crystal & space group & method & result \\
\hline
GdZr$_7$O$_{15}$F & P1, no. 1 & DFT-r2SCAN & density 6.22 g/cm³; energy above competing phases 42 meV/atom; cohesive energy 7.39 eV/atom \\
Ga3TcN4 & Pmn21 & DFT-r2SCAN & density 6.33 g/cm³; energy above competing phases 371 meV/atom; cohesive energy 4.38 eV/atom \\
BaSi5PN9 & Cm & DFT-r2SCAN & density 3.84 g/cm³; energy above competing phases 27 meV/atom; cohesive energy 5.73 eV/atom \\
Hf$_2$Zr$_4$AgHg & Pmmm, no. 47 & r2SCAN+rVV10 & density 10.17 g/cm³; energy above competing phases 74 meV/atom; cohesive energy 5.24 eV/atom; states at Fermi level 0.95 per eV per atom \\